## bare (110) face of RuAl, Al atom (bonded to C and 2 Cl, and to 2 Ru and Al of the surface) of intact adsorbed AlMeCl2, coverage 1.00 per nm²
r²SCAN on r²SCAN+rVV10 geometries results
remark: at best metastable, as a reacted form is lower
Bader charge of Al (ground state): 2.10 e
Bader charge of Al (with the core hole, counting its charge): 1.54 e
adsorbate's gain of Bader electrons with the core hole (which overstates the charge transfer): 1.21

## polar orthorhombic (Pca21) ZrO2 with Lu on 6.25% of the cation sites and compensating vacancies on 1.56% of the O sites, (001) film at -2% biaxial strain, one quasi-random Zr30Lu2O63 cell, single domain, axis 1 the long one and 3 along the polarization as counted from fluorite
LDA results
remark: not checked against measurements
elastic constant C11: 432 GPa
elastic constant C22: 390 GPa
elastic constant C33: 413 GPa
elastic constant C23: 154 GPa
elastic constant C13: 153 GPa
elastic constant C12: 212 GPa

## Si dangling bond (backed by three N) with P in place of the Si near the interface of Si3N4 on the polar faces of GaN, 1.0 Å into the amorphous Si3N4 from interface 2, the N face, (000-1), of GaN against Si3N4
HSE06 results
remark: one site in one model
net spin moment (charge state +2): 0.00 μB
length of the P atom's shortest bond, to N (charge state +2): 1.613 Å
intrinsic atomic orbital (IAO) charge of the P atom (charge state +2): 1.75 e

## gaseous P(OH)2⁺, singlet, cation of: dihydroxophosphorus
ωB97X-D3(BJ) results
Hirshfeld charge on the P atom: 0.73 e
least positive Hirshfeld charge on one hydroxo ligand: 0.13 e
most positive Hirshfeld charge on one hydroxo ligand: 0.15 e

## bond-breaking step that turns adsorbed CO₂ into adsorbed CO plus oxygen adatom on Al/Ir-terminated IrAl(110)
harmonic transition-state theory on optB88-vdW//rev-vdW-DF2 results
remark: the same calculation in rev-vdW-DF2 missed its lab check on barriers
log10 of the forward rate constant in s⁻¹ (200 °C): 11.4
log10 of the forward rate constant in s⁻¹ (300 °C): 11.8
log10 of the forward rate constant in s⁻¹ (400 °C): 12.1
log10 of the backward rate constant in s⁻¹ (300 °C, per site at unit coverages): -1.1
log10 of the reaction probability per collision from the gas (300 °C): -0.5

## gas-phase oxidative addition RhCp + Si2H6 → Rh(SiH3)2Cp
PBE0-D3(BJ)//ωB97X-D3(BJ) results
remark: the same calculation in ωB97M-V missed its lab check on transition metals' reaction enthalpies
reaction enthalpy at 298 K: -212.0 kJ/mol

## five-coordinate site of GaF₃(011̄2), reaction Ga* + 3 F* + 2 Al(CH3)3(g) → Ga vacancy + GaF(CH3)2(g) + 2 AlF(CH3)2(g) at a top Ga atom (originally bonded to 5 F), 2.01 nm² cell
rev-vdW-DF2//r²SCAN+rVV10 results
remark: r2SCAN+rVV10 missed its lab check on which materials etch
overall reaction energy per atom removed: 1.01 eV

## B₄Ti₃ (Immm, #71)
RPBE + Boltzmann transport results
remark: the same calculation in r2SCAN missed its lab check
phonon-limited resistivity at 373 K (along a): 12.4 μΩ cm
phonon-limited resistivity at 373 K (along b): 25.3 μΩ cm
phonon-limited resistivity at 373 K (along c): 27.9 μΩ cm
phonon-limited resistivity at 373 K (averaged over directions): 19.3 μΩ cm

## α-quartz silica, oxygen divacancy (V_O–V_O), charge +2, atom: O with 3 Si at 1.77 to 1.81 Å, 1.8 Å from the defect
PBEsol ΔSCF on r²SCAN geometries results
remark: such values missed their lab check; an unsure alignment
core-level O 1s binding-energy shift (relative to the perfect crystal): 3.42 eV

## low-density amorphous InGaZnO₄ (5.24 g/cm³), O atom (bonded to 1 In, 1 Ga and 1 Zn at 1.79 to 2.15 Å), defect-free, quenched sample 6
LAK on r²SCAN geometries results
remark: such values missed their lab check; a learned potential made the glass
quadrupole coupling C_Q of ¹⁷O: 3.63 MHz

## an extra Y atom in organosilicate glass (SiCOH) with two methyl groups to three Si, charge +1, mean over cells
r²SCAN results
remark: not checked against measurements; the glass is a bond-switching model; charge or spin leaves the guest in some cells; a lower path may be missing; an electronic state is unsure; a saddle is unconfirmed
barrier to migrate 10 Å from its lowest site: 4.49 eV

## a-HfO₂ with OH coverage of 6.7 nm⁻², O atom (bonded to C, and to Hf of the surface; accepting an H bond from O) of intact adsorbed acetylacetone (enol), coverage 0.84 per nm²
r²SCAN ΔSCF on r²SCAN+rVV10 geometries results
remark: not checked against measurements; one small patch, and a learned potential made the glass
core-level O 1s binding-energy shift (relative to O bonded to C in gaseous Hacac): -0.30 eV
initial-state part of the O 1s shift (relative to O bonded to C in gaseous Hacac): 1.02 eV
final-state (screening) part of the O 1s shift (relative to O bonded to C in gaseous Hacac): -1.32 eV

## a 5-atom Ni cluster on bare TiN(100), lowest flat-lying form
r²SCAN+rVV10 results
shortest Ni-Ni distance within the cluster: 2.35 Å
shortest distance to a surface N atom: 1.78 Å
net Bader charge on the cluster: -0.46 e
net Hirshfeld spin moment on the cluster: 1.6 μB
adhesion energy against the free cluster frozen in this shape (positive if bound): 9.29 eV

## the gas-phase dissociative ionization e⁻ + SbCl3(NH3) → SbCl2(NH3) + Cl⁺ + 2 e⁻
CCSD(T)//ωB97X-D3(BJ) results
remark: not checked against measurements
thermochemical threshold energy at 0 K: 16.35 eV

## gas-phase abstraction Ru(EtCp)(dmpd) + H → Ru(CH3C(CH2)CHC(CH2)CH2)(EtCp) + H2, dmpd: 2,4-dimethylpentadienyl
ωB97M-V//ωB97X-D3(BJ) results
Eckart tunneling factor at the highest transition state (100 °C): 4.6
Eckart tunneling factor at the highest transition state (200 °C): 2.5
Eckart tunneling factor at the highest transition state (300 °C): 1.9
Eckart tunneling factor at the highest transition state (400 °C): 1.6

## Mo(110) (clean surface), C atom (in C6H16NSi; bonded to 3 H and C; one of 4 alike) of reacted SiH3(NiPr2) (split into C6H16NSi (on Mo) and H (on Mo)), coverage 0.89 per nm²
PBEsol ΔSCF on r²SCAN+rVV10 geometries results
remark: not checked against measurements; other products may be lower; a charge-transfer final state, so the main line may lie higher
core-level C 1s binding-energy shift (relative to C bonded to 3 H and C in gaseous SiH3(NiPr2), after adding the adsorbate-free surface's work function): -1.03 eV